tetragonal rutile stannic oxide, (101)-oriented surface, 10.7-Å-thick slab
functional: PBEsol+D3(BJ)
remark: doubtful: it includes the strain energy of another functional's geometry
surface energy: 1.98 J/m2

rhombohedral Ag₂CuAl₂ in No. 160, (11-20)-oriented surface, 5.7-Å-thick slab
functional: r2SCAN+rVV10
work function: 4.32 eV

Ba2As in I4/mmm, Pb substituting for As, 1 in 10
functional: DFT-LDA
remark: doubtful: it includes the strain energy of another functional's geometry
substitution energy: 1.43 eV

monoclinic MgHgZnTe₃ in No. 8, (010)-oriented surface, 4.5-Å-thick slab
functional: HSE06 hybrid DFT
surface energy: 0.19 J/m2

monoclinic Ga₄P₃As in No. 9, point defect Te_{P} (site 1 of 3), substitution level 1/12
functional: MS-B86bl
theoretical widest gap near the Fermi level: 1.117 eV
theoretical gap between filled and empty levels: 0.000 eV
measured: GaP0.75As0.25 (alloy, F-43m): band gap 2.12 eV (300 K, indirect, single-crystal epitaxial film, optical measurement)

trigonal Ti₃TaGa₂C₂ in No. 156, point defect Si_{C} (next to 6 Ti), substitution level 1/8
functional: r2SCAN meta-GGA
density of states within about 0.4 eV of the Fermi level: 0.365 states/eV per atom

orthorhombic W₇Mo₅ in No. 65, neutral point defect V_{W} (site 3 of 3), 24-atom supercell, W-rich conditions
functional: r2SCAN-L
remark: doubtful: it includes the strain energy of another functional's geometry
defect formation energy: 3.12 eV

monoclinic CdZn₃S₃Te in No. 8, point defect P_{S} (site 3 of 3), substitution level 1/12
functional: HSE06 hybrid DFT
theoretical widest gap near the Fermi level: 0.660 eV
theoretical gap between filled and empty levels: 0.000 eV
net spin moment of the cell: 1 μB
largest spin moment on one atom: 0.205 μB

TaNb2Co9 in R-3m, (0001) surface, 6.2 Å film
functional: DFT (PBEsol)
mean distance to the nearest neighbour: 2.499 Å
distance between the film's outermost nuclei: 4.062 Å
shortest distance between two atoms: 2.495 Å

tetragonal Ni₂MnGa in No. 139, (100)-oriented surface, 7.5-Å-thick slab
functional: r2SCAN meta-GGA
theoretical band gap: 0.00 eV
measured: bulk Ni2MnGa (phase not stated): band gap 0 eV (metallic, no gap)

ZrNb2C2 in Immm, (100) surface, 8.1 Å film
functional: HSE06 hybrid DFT
work function: 3.34 eV

orthorhombic BaLa₂Te₄ in No. 63, neutral point defect V_{Te} (next to 2 Ba and 2 La), 28-site supercell
functional: HSE06 hybrid DFT
theoretical widest gap near the Fermi level: 1.319 eV
theoretical gap between filled and empty levels: 0.000 eV

rhombohedral SnSb₂Te₄ in No. 166, point defect S_{Te} (3-fold site), substitution level 1/16
functional: HSE06 hybrid DFT
remark: doubtful: it includes the strain energy of another functional's geometry
substitution energy: 0.15 eV

hexagonal GeSb4Te7 in P-3m1, Rh substituting for Sb (site 1 of 2), 1 in 12
functional: sX-LDA
theoretical widest gap near the Fermi level: 0.407 eV
theoretical gap between filled and empty levels: 0.407 eV
measured: GeSb4Te7 (amorphous): optical gap 0.5 eV (film, optical transmission)

rhombohedral Hf₂Cr₃Mn in No. 166
functional: DFT (PBEsol)
density of states within about 0.4 eV of the Fermi level: 0.837 states/eV per atom

TaIrSi in Pnma, (001) surface, 10.9 Å film
functional: r2SCAN meta-GGA
density of states within about 0.2 eV of the Fermi level: 0.602 states/eV per atom

InAl3As4 in P3m1, (11-20) surface, 6.1 Å film
functional: N12-SX
ionization energy: 5.68 eV

tetragonal Sc₆AlSn in No. 123
functional: r2SCAN meta-GGA
lattice constant a: 4.469 Å
lattice constant c: 8.935 Å

Rb2Cd2SSe2 in C2/m, (110) surface, 12.2 Å film
functional: r2SCAN+D3(BJ)-ATM
theoretical smallest direct gap: 2.151 eV

IrCo3Ni in R3m
functional: DFT (PBEsol)
lattice constant a: 2.557 Å
lattice constant c: 30.32 Å
density: 12.41 g/cm³
mean distance to the nearest neighbour: 2.467 Å
shortest distance between two atoms: 2.439 Å

monoclinic Pd₅Ag₂ in No. 15, (001)-oriented surface, 3.6-Å-thick slab
functional: HSE06 hybrid DFT
remark: doubtful: it includes the strain energy of another functional's geometry
surface energy: 1.34 J/m2

monoclinic TiMoSe₄ in No. 8
functional: r2SCAN+D3(BJ)-ATM
volume: 21.2 Å³/atom

Nb2Ru7Al5 in P2/m, neutral Ru vacancy (site 1 of 4), 28-atom cell
functional: DFT-LDA
remark: doubtful: the average over energy may be far from the value at the Fermi level itself, and can even change the other way
density of states within about 0.4 eV of the Fermi level: 0.466 states/eV per atom

hexagonal Hf₃CoNi₂Al₃ in No. 189
functional: r2SCAN meta-GGA
volume: 15.4 Å³/atom

monoclinic strontium monofluorophosphate in No. 14, (001)-oriented surface, 3.4-Å-thick slab
functional: HSEsol
electron affinity: 1.41 eV

β-CsBiS₂, (001)-oriented surface, 10.8-Å-thick slab
functional: HSE12s
electron affinity: 2.30 eV

cubic HfMnIr₂ in No. 225, point defect Ru_{Ir}, substitution level 1/16
functional: r2SCAN meta-GGA
lattice constant a: 6.327 Å
mean distance from the doped site to its 8 nearest neighbours: 2.725 Å
change in volume per atom: -0.249 %

Sr2Au4InGa3 in P-4m2, neutral Au vacancy (site 1 of 3), 30-atom cell
functional: DFT (PBEsol)
density of states within about 0.4 eV of the Fermi level: 0.462 states/eV per atom

trigonal Cs₂La₂SSe₃ in No. 156, point defect As_{Se} (site 2 of 3), 16.7% As doping
functional: HSE06 hybrid DFT
theoretical widest gap near the Fermi level: 1.009 eV
theoretical gap between filled and empty levels: 0.000 eV
net spin moment of the cell: 1 μB
largest spin moment on one atom: 0.407 μB

rhombohedral AlNbC₂ in No. 166, (11-20)-oriented surface, 4.7-Å-thick slab
functional: WC
theoretical band gap: 0.00 eV

Al4AsSb3 in P3m1
functional: EV93
theoretical smallest direct gap: 0.624 eV

hexagonal YTlSeTe in No. 187, (11-20)-oriented surface, 10.5-Å-thick slab
functional: HSE06 hybrid DFT
ionization energy: 4.62 eV